{"formula": "SnCd2SeTe2", "sg": "Imm2", "xc": "PBE", "formation energy [eV/atom]": -0.34}
{"formula": "La3Ti2RuO9", "sg": "P4/mmm", "xc": "r²SCAN", "remark": "doubtful: it includes the strain energy of another functional's geometry", "formation energy [eV/atom]": -3.11}
{"formula": "HfTiV2O8", "sg": "P2", "xc": "PBEsol", "formation energy [eV/atom]": -2.87}
{"formula": "In4GaAl3N8", "sg": "Cm", "xc": "LDA", "remark": "doubtful: it includes the strain energy of another functional's geometry", "formation energy [eV/atom]": -0.77}
{"formula": "Cr3Ge", "sg": "Pm-3m", "xc": "PBE+rVV10L", "remark": "doubtful: it includes the strain energy of another functional's geometry", "formation energy [eV/atom]": 0.16}
{"formula": "Cs2PdAuF6", "sg": "Fm-3m", "xc": "TPSS", "remark": "doubtful: it includes the strain energy of another functional's geometry", "formation energy [eV/atom]": -1.73}
{"formula": "calcium selenogallate", "sg": "I-4", "xc": "r²SCAN", "formation energy [eV/atom]": -1.13}
{"formula": "Rb2PbSnBr6", "sg": "P4/mmm", "xc": "PET-OMat-S+D3(BJ) (machine-learned potential)", "formation energy [eV/atom]": -1.45}
{"formula": "WGeSi", "sg": "Cmcm", "xc": "MACE-MPA-0 (machine-learned potential)", "formation energy [eV/atom]": -0.13}
{"formula": "PbSi3C2Ge2", "sg": "Cmm2", "xc": "PBE", "formation energy [eV/atom]": 0.45}
{"formula": "Cd3SnTe4", "sg": "Imma", "xc": "PET-OMAD-S (machine-learned potential)", "formation energy [eV/atom]": -0.28}
{"formula": "TiSi4C4Sn", "sg": "P3m1", "xc": "PBE", "formation energy [eV/atom]": 0.23}
{"formula": "Ga6P5As", "sg": "P-4m2", "xc": "PBEsol", "formation energy [eV/atom]": -0.39}
{"formula": "SnGeO2", "sg": "P4/nmm", "xc": "LDA", "remark": "doubtful: it includes the strain energy of another functional's geometry", "formation energy [eV/atom]": -1.40}
{"formula": "Na2Zn2CSe", "sg": "P4mm", "xc": "PBE+D3(BJ)", "formation energy [eV/atom]": -0.06}
{"formula": "Mo3Cr3Ge2", "sg": "R32", "xc": "PBE", "remark": "doubtful: it includes the strain energy of another functional's geometry", "formation energy [eV/atom]": -0.08}
{"formula": "Hf4CN", "sg": "P2/c", "xc": "PBE", "formation energy [eV/atom]": -0.96}
{"formula": "Mg2ZrTiO6", "sg": "R3", "xc": "LDA", "remark": "doubtful: it includes the strain energy of another functional's geometry", "formation energy [eV/atom]": -3.27}
{"formula": "HfSn3O8", "sg": "R-3m", "xc": "MACE-MPA-0 (machine-learned potential)", "formation energy [eV/atom]": -2.11}
{"formula": "Ti3NiPd2Ge3", "sg": "Amm2", "xc": "MACE-MPA-0 (machine-learned potential)", "formation energy [eV/atom]": -0.67}
{"formula": "Mg5ZnO6", "sg": "Cm", "xc": "PBEsol", "formation energy [eV/atom]": -2.49}
{"formula": "Cs5RbI6", "sg": "P2/m", "xc": "WC", "formation energy [eV/atom]": -1.93}
{"formula": "TiSiC2", "sg": "R3m", "xc": "SevenNet-0 (machine-learned potential)", "formation energy [eV/atom]": -0.24}
{"formula": "PtCoSi2", "sg": "P2_1", "xc": "PBE", "formation energy [eV/atom]": -0.43}